Crystal & Theory & Remark & Reaction energy E$_{rxn}$, non-interacting separate adsorbates [eV] \\
\hline
elementary step cyclo[C(C(C)(CH$_{3}$))CCC(CH$_{2}$)CHCH]* + O* -> cyclo[C(C(C)(CH$_{3}$))CCC(CH)CHCH]* + OH* on the Ru(0001) surface & RPBE//rev-vdW-DF2 & not checked against measurements & 1.11 \\